TaFeAl2 (P-1) | r2SCAN | ΔE_f -0.2 eV atom⁻¹
tetragonal ferrous sulfide (P4₂/mnm) | r²SCAN+rVV10 | ΔE_f -0.5 eV atom⁻¹ [experiment: FeS (phase not stated): formation enthalpy = -95.06 kJ/mol (298 K)]
tetragonal InAlBi₂ (P4/nmm) | r²SCAN+rVV10 | ΔE_f 0.1 eV atom⁻¹
tetragonal BeMn₂F₆ (I4₁/acd) | r²SCAN+U | ΔE_f -3.1 eV atom⁻¹
triclinic Ni(NH₂SO₃)₂·4H₂O (P1̄) | r²SCAN+rVV10 | ΔE_f -1.0 eV atom⁻¹
NiGaF5 (Immm) | r²SCAN+U | ΔE_f -2.6 eV atom⁻¹
rhombohedral Cu₄SnTe₄ (R3m) | r²SCAN+rVV10 | ΔE_f -0.1 eV atom⁻¹
triclinic LaFeSnO₅ (P1̄) | r²SCAN+U+rVV10 | ΔE_f -2.5 eV atom⁻¹
monoclinic FeHfZrS₅ (C2/m) | r²SCAN+rVV10 | ΔE_f -1.5 eV atom⁻¹
triclinic scandium thiophosphate (P1̄), without spin polarization | r²SCAN+rVV10 | ΔE_f -1.1 eV atom⁻¹
orthorhombic Mo₃CrRh₁₁Pt (Amm2) | PBEsol | ΔE_f -0.2 eV atom⁻¹
orthorhombic LaCu₂O₃ (Cmmm) | r²SCAN+U | ΔE_f -1.8 eV atom⁻¹
rhombohedral AgBi₂SbO₆ (R3̄m) | r²SCAN+rVV10 | ΔE_f -1.1 eV atom⁻¹
CrSnF7 (P21/c) | r²SCAN+U+rVV10 | ΔE_f -2.8 eV atom⁻¹
Mn(NH2)2 (P42/nmc) | r²SCAN+U+rVV10 | ΔE_f -0.4 eV atom⁻¹
monoclinic InRuO₄ (P2₁/c) | r2SCAN | ΔE_f -1.4 eV atom⁻¹
cubic ScTa₃N₆ (Ia3̄) | r²SCANh | ΔE_f -1.5 eV atom⁻¹
trigonal Pd₂HfO₆ (P3̄1m) | r2SCAN | ΔE_f -1.5 eV atom⁻¹
monoclinic Ti₅NbTe₈ (Pm) | PBEsol | ΔE_f -0.7 eV atom⁻¹
triclinic Ti₂VMoTe₅ (P1̄) | r²SCAN+rVV10 | ΔE_f -0.6 eV atom⁻¹
orthorhombic Li₂BaFeAlAs₂P (Pmmn) | r2SCAN | ΔE_f -0.9 eV atom⁻¹
triclinic Cu₃Si₂Bi₃ (P1) | r²SCAN+rVV10 | ΔE_f 0.0 eV atom⁻¹
hexagonal V₃AlC₂ (P6₃/mmc) | r2SCAN | ΔE_f -0.6 eV atom⁻¹
orthorhombic Pt₃Cr₃Te₄ (Cmmm) | r2SCAN | ΔE_f 0.1 eV atom⁻¹
orthorhombic Sn₅C (Pmma) | r2SCAN | ΔE_f 0.1 eV atom⁻¹
monoclinic Ni₃IrO₅ (C2/m) | r²SCAN+U | ΔE_f -1.0 eV atom⁻¹
monoclinic BiNiO₂F (Cc) | r2SCAN | ΔE_f -1.5 eV atom⁻¹
orthorhombic CuSi₂O₅ (Pmma) | r²SCAN+U | ΔE_f -2.5 eV atom⁻¹
triclinic Mo₂SiO₅ (P1̄) | r2SCAN | ΔE_f -2.2 eV atom⁻¹
cubic Ir₄O (Pm3̄m) | r2SCAN | ΔE_f 1.0 eV atom⁻¹
VAu4Sb3 (Cmmm) | r²SCAN+rVV10 | ΔE_f 0.0 eV atom⁻¹
rhombohedral LiTcO₃ (R3c) | r2SCAN | ΔE_f -1.8 eV atom⁻¹